Computed values

1. Cu₂MgSiSe₃S (Cm): r2SCAN Cu RMS displacement per axis at 0 K 0.054 Å, Mg RMS displacement per axis at 0 K 0.062 Å, Si RMS displacement per axis at 0 K 0.048 Å, Se RMS displacement per axis at 0 K 0.043 Å, S RMS displacement per axis at 0 K 0.051 Å
2. CsAuPuTe₃ (P2₁/m): r2SCAN+rVV10 Au NQCC (absolute value) 105 MHz, Au NQR frequency ν_NQR (highest line) 57.6 MHz
3. ZnZrNb₂O₈ (P2), O monovacancy (V(O)), Wyckoff position 2e (0.28, 0.8, 0.81), at the chemical potential limit most favorable to the defect: r2SCAN with HSE06 band edges (remark: further charges may be stable) defect formation enthalpy with the Fermi energy at midgap -0.68 eV
4. triclinic La₂W₂O₉, substitutional Cl impurity at the O site (Cl(O)), Wyckoff 2i, x = 0.23, y = 0.82, z = 0.09, growth conditions giving the defect its lowest formation energy: r2SCAN with HSE06 band edges (remark: further charges may be stable) defect formation enthalpy with the Fermi energy at midgap 0.12 eV